| compound | case | theory | remark | infrared intensity (per cell, field normal to the surface) [km/mol] |
|---|---|---|---|---|
| hydrogen-terminated silicon (100)-(2×1) with one hydrogen atom at each end of every dimer | band of the rock of CH2 bonded to C and Si (mixed with the rock of CH2 bonded to two C; one mode per cell) at the reacting site after the step Si-H* + Si(nPr)Cl3 → Si-Si(nPr)Cl2* + HCl, A_cell = 1.2 nm² | r²SCAN+rVV10 | not checked against measurements; this method's intensities are noisy on Si and Ge, and weak ones by twofold or more; the product may have lower forms | 13 |
| α-cristobalite SiO₂(101) with a single-silanol density of 4.9 nm⁻² | band of the skeletal bend at CH bonded to two C and Hf (the higher in wavenumber of 2 such; 2 modes per cell) at the reacting site after the step O-H* + Hf(MeCp)2Me(OMe) → O-Hf(MeCp)2(OMe)* + CH4, A_cell = 1.6 nm² | r²SCAN+rVV10 | not checked against measurements; the product may have lower forms | 15 |
| β-Si₃N₄(0001) with 6.0 NH₂/nm² and 6.0 NH/nm² | band of the symmetric N-H stretch of hydrogen-bonded NH2 bonded to Si (one mode per cell) at the reacting site after the step N-H* + MoCl5 → N-MoCl4* + HCl, A_cell = 1.5 nm² | r²SCAN+rVV10 | not checked against measurements; the product may have lower forms | 10 |